First-principles data

* MoTiCaO6 (P312): PET-MAD-S 1.6 (machine-learned potential) lowest optical phonon at the zone centre (negative if imaginary) -160.6 cm⁻¹
* TaAs (I41md), +1% biaxial strain in the (001) plane: MACE-MPA-0 (machine-learned potential) lowest optical phonon at the zone centre (negative if imaginary) 109.5 cm⁻¹
* ordered Ta0.5Nb0.5C (P-6m2): DFT (LDA) lowest optical phonon at the zone centre (negative if imaginary) 125.2 cm⁻¹
* Mo3Nb (Cmmm): SevenNet-l3i5 (machine-learned potential) lowest optical phonon at the zone centre (negative if imaginary) 73.13 cm⁻¹
* ordered MoSe0.5S1.5, two-dimensional (2D) nanosheet, biaxially strained in plane by -1.6%: CHGNet 0.3.0 (machine-learned potential) lowest optical phonon at the zone centre (negative if imaginary) 114.0 cm⁻¹
* corundum-type In2O3: DFT-PBEsol lowest optical phonon at the zone centre (negative if imaginary) 122.5 cm⁻¹
* ZrMg3 (Pm-3m): DFT-PBE lowest optical phonon at the zone centre (negative if imaginary) 191.2 cm⁻¹
* Mg3PCl3 (Pm-3m): DFT-PBEsol lowest optical phonon at the zone centre (negative if imaginary) 87.49 cm⁻¹, mean electronic relative permittivity 4.587, long-wavelength refractive index (mean over directions) 2.142, birefringence (extraordinary less ordinary index) 0.000
* CuPt-ordered InP0.5As0.5 (R3m): PBE+D3(BJ) lowest optical phonon at the zone centre (negative if imaginary) 42.90 cm⁻¹
* Mg6SeTe5 (Cm): DFT-PBEsol lowest optical phonon at the zone centre (negative if imaginary) 37.94 cm⁻¹
* wurtzite ZnSe (P63mc), biaxial ε_∥ = -1.2%, (10-10) plane: PET-OMAD-S (machine-learned potential) lowest optical phonon at the zone centre (negative if imaginary) 50.53 cm⁻¹
* ordered W0.5Mo0.5 (R-3m), at p = 3 GPa: DFT-PBEsol lowest optical phonon at the zone centre (negative if imaginary) 136.3 cm⁻¹